(101) surface of α-cristobalite SiO2 with 4.9 Q³ silanols/nm², band of the O-H stretch of OH bonded to Si (one mode per cell) at the reacting site after the step O-SiMe3* + BCl3 → O-BCl2* + SiMe3Cl (earlier: SiMe3(NMe2) binds at O-H and loses NMe2 as HNMe2), 1.6 nm² surface cell; DFT (PBEsol) (remark: such values missed their lab check in r2SCAN+rVV10; the product may have lower forms); harmonic wavenumber 3699 cm-1